Calculated properties

Compound; Space group; Case; Functional; Remark; Result
TaNbVN3; P3m1; -; PBEsol; -; density of states within about 0.4 eV of the Fermi energy 0.307 states/eV per atom
CaMg9Co2; P6/mmm; -; r2SCAN+rVV10; -; density of states within about 0.4 eV of the Fermi energy 0.686 states/eV per atom
FeCdTe2; P-4m2; +1% equibiaxial strain in (001); PBEsol; doubtful; density of states within about 0.4 eV of the Fermi energy 0.725 states/eV per atom
Al5Ta; R-3c; uniaxial [0001] strain of +2.25%, laterally clamped; PBEsol; -; "density of states within about 0.4 eV of the Fermi energy 0.300 states/eV per atom; uniaxial stress (tension positive) 5.672 GPa"
NbTi3O8; P2/m; +1.5% equibiaxial strain in (100); r2SCAN+SOC; doubtful; density of states within about 0.4 eV of the Fermi energy 0.367 states/eV per atom
MoWRe2O12; P4mm; +1.6% equibiaxial strain in (001); PBEsol; -; "density of states within about 0.4 eV of the Fermi energy 0.160 states/eV per atom; E_strain 11.29 meV per atom; mean biaxial stress (tension positive) 8.501 GPa"
Mo3TaS6Se2; Pm; -2% equibiaxial strain in (001); optB88-vdW; doubtful; density of states within about 0.4 eV of the Fermi energy 0.269 states/eV per atom
Nb3AsP2; Cm; Cm-ordered, unlike-pair fraction 42%; LDA; -; density of states within about 0.4 eV of the Fermi energy 0.273 states/eV per atom
NbTaC2; P-6; -; PBE; -; density of states within about 0.4 eV of the Fermi energy 0.534 states/eV per atom
IrCS4; P2_1/c; -0.75% [100] uniaxial strain; PBE; -; density of states within about 0.4 eV of the Fermi energy 0.133 states/eV per atom
Ta3ZrSi2; Pmc2_1; under biaxial strain of +3% in the (001) plane, other dimensions fixed; PBEsol; -; "density of states within about 0.4 eV of the Fermi energy 0.605 states/eV per atom; E_strain 39.95 meV per atom; mean biaxial stress (tension positive) 11.91 GPa"
WMo3N4; P-6m2; -; LAK; -; density of states within about 0.4 eV of the Fermi energy 0.517 states/eV per atom
VTa2NbO8; Cmmm; -3% biaxial strain in the (010) plane; PBEsol; -; "density of states within about 0.4 eV of the Fermi energy 0.442 states/eV per atom; spin polarisation near the Fermi level 24.68 %; maximum spin magnetic moment on a single atom 1.837 μB; mean biaxial stress (tension positive) -18.77 GPa"
TiPt3Se8; C2/m; -2.4% biaxial strain in the (100) plane; rev-vdW-DF2; -; "density of states within about 0.4 eV of the Fermi energy 0.345 states/eV per atom; E_strain 10.14 meV per atom; mean biaxial stress (tension positive) -3.123 GPa"
SbVSe2Te2; P2/m; under biaxial strain of +2% in the (100) plane, other dimensions fixed; PBEsol; -; "density of states within about 0.4 eV of the Fermi energy 0.508 states/eV per atom; maximum spin magnetic moment on a single atom 1.106 μB; mean biaxial stress (tension positive) 2.196 GPa"
MoNbN2; P-3m1; -; PBE; -; density of states within about 0.4 eV of the Fermi energy 0.422 states/eV per atom
SnCu2Te3; Cc; -; PBE+D3(BJ); -; density of states within about 0.4 eV of the Fermi energy 0.273 states/eV per atom
NbV2TiO8; Pm; +3% [001] uniaxial strain; PBE+U; -; "density of states within about 0.4 eV of the Fermi energy 0.147 states/eV per atom; spin polarisation near the Fermi level 61.07 %; maximum spin magnetic moment on a single atom 1.432 μB"
SnSTe; P-6m2; in the WSTe lattice; r2SCAN+SOC; -; density of states within about 0.4 eV of the Fermi energy 0.469 states/eV per atom
Fe7Co5Ni2; P2/m; -; PBEsol; -; "density of states within about 0.4 eV of the Fermi energy 0.892 states/eV per atom; spin polarisation near the Fermi level -63.74 %; maximum spin magnetic moment on a single atom 2.682 μB"
TiCo6Ge3Si3; P3m1; -; RPBE; -; "density of states within about 0.4 eV of the Fermi energy 0.745 states/eV per atom; spin polarisation near the Fermi level -1.12 %; maximum spin magnetic moment on a single atom 0.271 μB"
MnCoNi2; Pmmm; -1.2% uniaxial strain along [100]; PBEsol; -; "density of states within about 0.4 eV of the Fermi energy 1.286 states/eV per atom; maximum spin magnetic moment on a single atom 2.802 μB; E_strain 1.447 meV per atom; uniaxial stress (tension positive) -3.575 GPa"
Ga2Ca; P6_3/mmc; -; PBEsol; -; "density of states within about 0.4 eV of the Fermi energy 0.151 states/eV per atom; ω_max(Γ) of the simulation cell 238.5 cm⁻¹"
Au6AsPO8; P23; -; LDA; doubtful; density of states within about 0.4 eV of the Fermi energy 0.318 states/eV per atom